When TiTaWIr [F-43m] is calculated with DFT-r2SCAN, the permittivity at 633 nm (ε1) is 9.4 and the permittivity at 633 nm (ε2) is 55.